DFT results

Compound	System	Theory	Remark	Result
an antiparallel bilayer of CdI2-type ZnCl2 on H-MoTe2 midway between AbA BaC and AbA CbA stacking	sites lettered from the bottom, anions in capitals, strained to a common lattice	r2SCAN+rVV10	not checked against measurements	E − E(AbA BaC) 14.07 meV per unit cell; interlayer distance between facing atomic planes 3.537 angstrom; electrostatic potential jump from the vacuum below to the vacuum above 121.6 mV
bilayer of PtSSe (S-Pt-Se from the bottom) on H-MoTe2 in AbA AcB stacking	bottom-up stacking notation, uppercase anions, strained into a commensurate 1×1 cell	rev-vdW-DF2	not checked against measurements; sensitive to the choice of valence shells	E − E(AbA BaC) 98.71 meV per unit cell; interlayer distance between facing atomic planes 3.817 angstrom
an antiparallel bilayer of PtS2 on H-MoTe2 with its upper layer shifted 5/12 of the cell's long diagonal from AbA AcB stacking	sites lettered from the bottom, anions in capitals, strained to a common lattice, AbA BaC is at 1/3	r2SCAN+rVV10	not checked against measurements	E − E(AbA BaC) 11.88 meV per unit cell; interlayer distance between facing atomic planes 3.327 angstrom; electrostatic potential jump from the vacuum below to the vacuum above -250.6 mV